Computed values

SevenNet-l3i5 (machine-learned potential) predicts that ordered MnVGe₀.₅Si₀.₅ (P4mm) (remark: not the ground state; without LO-TO splitting) has an ω_max(Γ) of 437 cm-1.